{"formula": "4H hexagonal Ag", "case": "substitutional chromium atom (site 2 of 2), 1 in 36", "xc": "r2SCAN", "average DOS within approximately ±0.4 eV of the Fermi level [states/eV per atom]": 0.278, "degree of spin polarisation around E_F [%]": 3.13, "total spin moment per cell [Bohr magnetons]": 4.704, "largest single-site spin moment (m_max) [Bohr magnetons]": 4.160}
{"formula": "VRu3Si2", "sg": "P4/mmm", "case": "neutral Ru-on-Si antisite, 24-atom cell, from the pure elements", "xc": "r2SCAN", "remark": "doubtful", "energy of formation [eV]": 2.7}
{"formula": "NiV2F12", "sg": "P-1", "case": "neutral Ni-on-V antisite, 45-atom cell, from the pure elements", "xc": "r2SCAN", "remark": "doubtful: it includes the strain energy of another functional's geometry", "energy of formation [eV]": 9.2}
{"formula": "Sc4PtIn3", "sg": "P4/mmm", "xc": "BEEF-vdW", "remark": "doubtful: it includes the strain energy of another functional's geometry", "E_form [eV atom⁻¹]": -0.6}
{"formula": "BaZnSe2", "sg": "Pnma", "xc": "PET-MAD-S 1.6 (machine-learned potential)", "remark": "without LO-TO splitting", "ω_max(Γ) [1/cm]": 265}
{"formula": "ScPdAg", "sg": "I4mm", "case": "platinum-on-palladium substitution, 1 in 9", "xc": "BEEF-vdW", "average DOS within approximately ±0.4 eV of the Fermi level [states/eV per atom]": 0.548}
{"formula": "scrutinyite (PbO2)", "case": "scandium-on-lead substitution, 1 in 8", "xc": "r²SCAN0", "calculated largest gap near E_F [eV]": 1.885, "calculated ε(lowest unoccupied) − ε(highest occupied) [eV]": 1.885, "total spin moment per cell [Bohr magnetons]": 1, "largest single-site spin moment (m_max) [Bohr magnetons]": 0.467, "experiment": "undoped PbO2 (β, P42/mnm): optical gap 1.7 eV"}
{"formula": "AlPd11Sn4", "sg": "Ama2", "case": "far pair", "xc": "SevenNet-l3i5 (machine-learned potential)", "defect pairing energy (negative when pairing is favourable) [eV]": 0.209}